Simulation summary

Mo_i in amorphous HfAl<sub>2</sub>O<sub>5</sub>, charge state q = +3, electron chemical potential at midgap, average over the cells' most stable sites by DD-PBE0 on r2SCAN geometries (remark: not checked against measurements; a learned potential made the glass; the glass settled further in some cells) => solution energy relative to an isolated Mo atom -4.20 eV
extra indium atom in H-free silicon oxycarbide glass containing 9% C, q = 0, ensemble mean over amorphous models, lowest-energy site in each by DD-PBE0 on r2SCAN geometries (remark: not checked against measurements; the glass is a bond-switching model; charge or spin leaves the guest in some cells) => solution energy relative to an isolated In atom -0.54 eV
an extra Cu atom in amorphous HfO2, charge +2, Fermi level at mid-gap, mean over cells' lowest sites by r2SCAN+rVV10 on r2SCAN geometries (remark: not checked against measurements; a learned potential made the glass; the glass settled further in some cells) => dissolution energy relative to bulk Cu 1.49 eV, solution energy relative to an isolated Cu atom -2.64 eV
a-SiN:H ([H] = 20 at.%, cell composition Si<sub>44</sub>N<sub>62</sub>H<sub>26</sub>), one NO molecule, most favorable site in one cell, center to nearest glass atom 2.97 Å before insertion, shortest contact after insertion 2.44 Å for N–H by PBE0-D3(BJ) on r2SCAN+rVV10 geometries (remark: not checked against measurements; the glass is a bond-switching model; the search can miss sites where the gas takes an electron or reacts; a lower site may be missing) => incorporation energy relative to the isolated gas species (negative if bound) -0.39 eV
Ru<sub>2</sub>Al<sub>3</sub> in I4/mmm, tetragonal, O at a vacancy trap on the Ru sublattice, oxygen absorbed from gaseous O<sub>2</sub> at a site bordered by 5 Al, counting the cost of creating the vacancy by moving one Ru to its elemental phase by r2SCAN+rVV10 on rescaled r2SCAN geometries (remark: not checked against measurements) => solution energy without ZPE correction -1.26 eV, E<sub>sol</sub> incl. r2SCAN ZPE -1.23 eV
added Cu atom in borophosphosilicate glass, 3 B + 2 P per 14 Si, q = 0, ensemble mean over amorphous models, lowest-energy site in each by HSE06 on r2SCAN geometries (remark: not checked against measurements; the glass is a bond-switching model) => solution energy relative to an isolated Cu atom -0.39 eV
TiB<sub>2</sub> in P6/mmm, hexagonal, ruthenium replacing boron by optB86b-vdW on r2SCAN geometries (remark: not checked against measurements; may not be converged with the cell's size) => dissolution energy of Ru with elemental bulk Ru and B as reference states 7.34 eV
single Zn interstitial in densified amorphous SiO<sub>2</sub>, q = 0, ensemble mean over amorphous models, lowest-energy site in each by PBEsol on r2SCAN geometries (remark: not checked against measurements; the glass is a bond-switching model) => dissolution energy relative to bulk Zn 1.66 eV, solution energy relative to an isolated Zn atom 0.08 eV
a-SiO<sub>2</sub> after densification, one triplet O2 molecule, most stable site in a single supercell, center 2.57 Å from the nearest unperturbed host atom, shortest guest–host distance d(O–O) = 2.79 Å by r2SCAN+rVV10 (remark: not checked against measurements; the glass is a bond-switching model; the search can miss sites where the gas takes an electron or reacts) => incorporation energy relative to the isolated gas species (negative if bound) -0.14 eV, ZPE correction to E<sub>sol</sub> 0.04 eV
sp²-bonded amorphous BN with a single Ru interstitial, charge state q = +2, electron chemical potential at midgap, average over the cells' most stable sites by r2SCAN+rVV10 on r2SCAN geometries (remark: not checked against measurements; the glass is a bond-switching model; the glass settled further in some cells) => dissolution energy relative to bulk Ru 3.97 eV, solution energy relative to an isolated Ru atom -2.70 eV
TiN in Fm-3m, cubic, platinum replacing nitrogen by RPBE on r2SCAN geometries (remark: not checked against measurements) => solution energy of Pt relative to bulk Pt and N<sub>2</sub> 6.06 eV
Ag_i in amorphous Ta<sub>2</sub>N, relaxed from the largest voids, site-averaged by DFT (r2SCAN) (remark: not checked against measurements; a learned potential made the glass) => dissolution energy relative to bulk Ag 1.22 eV
RhAl in Pm-3m, cubic, B at a vacancy trap on the Rh sublattice, 8 Al and 6 Rh around B, counting Rh vacancy formation relative to pure Rh, B supplied by B<sub>2</sub>H<sub>6</sub> with loss of H<sub>2</sub> by r2SCAN+rVV10 on rescaled r2SCAN geometries (remark: not checked against measurements) => solution energy without ZPE correction 4.60 eV, E<sub>sol</sub> incl. r2SCAN ZPE 4.20 eV
Al<sub>3</sub>Sc in Pm-3m, cubic, tungsten replacing aluminum by DFT (r2SCAN) (remark: not checked against measurements) => dissolution energy of W with elemental bulk W and Al as reference states 1.32 eV
non-crystalline sp² BN, one HCl molecule, most favorable site in one cell, center to nearest glass atom 3.07 Å before insertion, shortest contact after insertion 1.77 Å for H–N by rev-vdW-DF2 on r2SCAN+rVV10 geometries (remark: not checked against measurements; the glass is a bond-switching model; for the intact gas, which may also react with the glass) => incorporation energy relative to the isolated gas species (negative if bound) -0.60 eV
an extra Au atom in amorphous As2Se3, charge +3, Fermi level at mid-gap, mean over cells' lowest sites by r2SCAN+rVV10 on r2SCAN geometries (remark: not checked against measurements; a learned potential made the glass; the guest binds to a flaw of the glass in some cells) => dissolution energy relative to bulk Au 2.10 eV, solution energy relative to an isolated Au atom -1.72 eV
V<sub>2</sub>N in P-31m, trigonal, interstitial hydrogen, energetically most favorable site, gaseous H<sub>2</sub> as the H reservoir by RPBE on rescaled r2SCAN geometries (remark: not checked against measurements) => solution energy without ZPE correction 0.09 eV, E<sub>sol</sub> incl. r2SCAN ZPE 0.12 eV
CuAl2 in I4/mcm, Si on Cu's site, rich limits set by the pure elements or spontaneous vacancies, ignoring other compounds by RPBE on r2SCAN geometries (remark: not checked against measurements) => Si impurity formation energy in the Cu-rich limit, referenced to bulk Si 0.72 eV, Si impurity formation energy in the Al-rich limit, referenced to bulk Si 0.27 eV
NiAl in Pm-3m, cubic, sodium replacing nickel, rich conditions defined by equilibrium with the elemental solids or by vacancy formation energies falling to zero, other intermetallic or compound phases disregarded by RPBE on r2SCAN geometries (remark: not checked against measurements) => Na impurity formation energy in the Ni-rich limit, referenced to bulk Na 3.29 eV, Na impurity formation energy in the Al-rich limit, referenced to bulk Na 2.25 eV
an extra In atom in borosilicate glass with four B to 15 Si, charge +1, Fermi level at mid-gap, mean over cells' lowest sites by DFT (r2SCAN) (remark: not checked against measurements; the glass is a bond-switching model) => dissolution energy relative to bulk In 0.50 eV, solution energy relative to an isolated In atom -1.90 eV
Mg_i in amorphous Al<sub>2</sub>SiO<sub>5</sub>, q = 0, ensemble mean over amorphous models, lowest-energy site in each by DFT (r2SCAN) (remark: not checked against measurements; a learned potential made the glass) => dissolution energy relative to bulk Mg -0.21 eV, solution energy relative to an isolated Mg atom -1.92 eV
TaC in Fm-3m, cubic, interstitial manganese by optB86b-vdW on r2SCAN geometries (remark: not checked against measurements) => dissolution energy of Mn, referenced to bulk Mn 5.87 eV
Co in Fm-3m, cubic, vacancy-trapped boron, ferromagnetic, B coordinated by 12 Co, including the vacancy formation energy, referenced to B<sub>2</sub>H<sub>6</sub> with H<sub>2</sub> released by r2SCAN on rescaled RPBE geometries (remark: not checked against measurements; this functional tends to overestimate metals' moments) => solution energy without ZPE correction 1.59 eV, solution energy including RPBE zero-point energy 1.17 eV
TiAlN2 in I41/amd, W on Ti's site, an ordered alloy by RPBE on r2SCAN geometries (remark: not checked against measurements) => dissolution energy of W with elemental bulk W and Ti as reference states 3.13 eV
Sb-atom interstitial in amorphous SiCN:H film material with hydrogen concentration of 39 at.%, charge state q = +1, electron chemical potential at midgap, average over the cells' most stable sites by r2SCAN+rVV10 on r2SCAN geometries (remark: not checked against measurements; the glass is a bond-switching model; the glass settled further in some cells) => dissolution energy relative to bulk Sb 2.21 eV, solution energy relative to an isolated Sb atom -0.58 eV
an extra Mo atom in amorphous silicon oxycarbide with 9% C and no H, charge 0, mean over cells' lowest sites by HSE06 on r2SCAN geometries (remark: not checked against measurements; the glass is a bond-switching model) => solution energy relative to an isolated Mo atom -1.87 eV
a-HfSiO<sub>4</sub>, one triplet O2 molecule, most stable site in a single supercell, center 3.04 Å from the nearest unperturbed host atom, shortest guest–host distance d(O–O) = 2.94 Å by r2SCAN on r2SCAN+rVV10 geometries (remark: not checked against measurements; a learned potential made the glass; the search can miss sites where the gas takes an electron or reacts) => incorporation energy relative to the isolated gas species (negative if bound) -0.12 eV
Ba_i in amorphous InGaZnO<sub>4</sub>, charge state q = +2, electron chemical potential at midgap, average over the cells' most stable sites by DFT (r2SCAN) (remark: not checked against measurements; a learned potential made the glass) => dissolution energy relative to bulk Ba -5.61 eV, solution energy relative to an isolated Ba atom -7.63 eV
single Cu interstitial in silicon-rich amorphous SiN:H with 13% H content, charge state q = +1, electron chemical potential at midgap, average over the cells' most stable sites by HSE06 on r2SCAN geometries (remark: not checked against measurements; the glass is a bond-switching model) => solution energy relative to an isolated Cu atom -1.75 eV
Ge_i in amorphous Ta<sub>2</sub>N, relaxed from the largest voids, site-averaged by DFT (r2SCAN) (remark: not checked against measurements; a learned potential made the glass; the glass settled further at some sites) => dissolution energy relative to bulk Ge -0.34 eV
TiSi<sub>2</sub> in Fddd, orthorhombic, zinc replacing titanium by RPBE on r2SCAN geometries (remark: not checked against measurements) => dissolution energy of Zn with elemental bulk Zn and Ti as reference states 3.43 eV
an extra Zn atom in amorphous MgAl2O4, charge +1, Fermi level at mid-gap, mean over cells' lowest sites by DFT (r2SCAN) (remark: not checked against measurements; a learned potential made the glass) => dissolution energy relative to bulk Zn 1.57 eV, solution energy relative to an isolated Zn atom 0.09 eV